Computed values

1. clean (110) surface of NiAl, surface Ni atom (bonded to 6 Al and 4 Ni, and to Si of the adsorbate; 0.1 Å below the adsorbate-free surface's top heavy atom) beside reacted SiHCl3 (split into Cl2HSi (on Ni) and Cl (on Al and Ni)), surface coverage 1.08 nm⁻²: r2SCAN ΔSCF on r2SCAN+rVV10 geometries (remark: its lab check passed, but had no case like this; other products may be lower) core-level Ni 2p3/2 binding energy (from the Fermi level, calibrated to one measured line) 853.56 eV, core-level Ni 2p3/2 binding-energy shift (relative to the substrate's own line) 0.68 eV, initial-state part of the Ni 2p3/2 shift (relative to the substrate's own line) 0.64 eV, final-state (screening) part of the Ni 2p3/2 shift (relative to the substrate's own line) 0.04 eV
2. clean (010) face of orthorhombic NiSi (Pnma, shortest axis b), surface Ni atom (bonded to 5 Si, and to Al of the adsorbate; 0.1 Å below the adsorbate-free surface's top heavy atom) beside intact adsorbed AlEt3, surface coverage 0.89 nm⁻²: RPBE ΔSCF on r2SCAN+rVV10 geometries (remark: its lab check passed, but had no case like this; the thin slab distorts; the surface is metastable, as it has a lower form; its calibration, in a metal, may not carry over; at best metastable, as a reacted form is lower) core-level Ni 2p3/2 binding energy (from the Fermi level, calibrated to one measured line) 853.14 eV